a PbSnSeTe monolayer of the SnS structure type whose top side carries Sn and Te and whose bottom side carries Pb and Se (relaxed from a polar start) was studied in GGA-PBEsol (remark: not checked against measurements; it has no polar well), where its lattice period along the armchair axis equals 4.402 Å, its lattice parameter (zigzag) equals 4.401 Å, its thickness between the outermost atomic planes equals 3.01 Å, its off-center displacement of the metal ions along the armchair axis equals -0.002 Å and its ΔV (vacuum above minus vacuum below) equals -0.403 V.
Within r²SCAN, 1L-PbTe in the SnS-type phase (relaxed from a polar start) (remark: not checked against measurements; it has no polar well) is found to have a lattice period along the armchair axis of 4.631 Å, a lattice parameter (zigzag) of 4.632 Å, a thickness between the outermost atomic planes of 3.26 Å and an off-center displacement of the metal ions along the armchair axis of 0.002 Å.